{"compound": "HF-mediated Ga–As bond scission in the GaAs model cluster GaCl2(H2O)-AsH2 in water", "system": "3 further explicit waters, etchant at 1 mol/L, a path on which the metal first binds the new group", "method": "PBE0-D3(BJ)/SMD//B3LYP-D4", "remark": "this method missed its lab check; the metal has fewer neighbors than in many solids, so may react far more easily than its film; the metal may hold too few waters; ωB97M-V's barriers on metals are below measured ones", "free energy of activation ΔG_act (25 °C, max. rise from reactants or any prior minimum) [kJ mol⁻¹]": 41.5, "log10 of the Eyring rate constant per bond (s⁻¹) at 25 °C and 1 M etchant": 5.5}